First-principles data

Sr<sub>2</sub>ZrTiO<sub>6</sub> (P4/mmm) / PBE / calculated density: 5.099 g/cm^3 / average nearest-neighbor distance: 2.163 Å / cell parameter a: 5.720 Å / lattice parameter c: 4.083 Å / mean interatomic distance between strontium and its 12 nearest neighbouring atoms: 2.870 Å
AgCu2Sn (Pmn21) / PBE / D(E) averaged from about 0.4 eV below to about 0.4 eV above E<sub>F</sub>: 0.258 states/eV per atom
MgCd<sub>2</sub>Zn<sub>3</sub>O<sub>6</sub>, (10-10) surface slab, ~10 Å thick ({11-20} of the parent hexagonal lattice), outermost Cd replaced by Hg / PBE / average nearest-neighbor distance: 1.973 Å / thickness between the outermost atoms: 8.633 Å / distance from a substituted site to the nearest host atom in the film: 2.054 Å
TaMoC2 (P-6m2), (11-20) surface, 4.4 Å film / r2SCAN / workfunction: 4.23 eV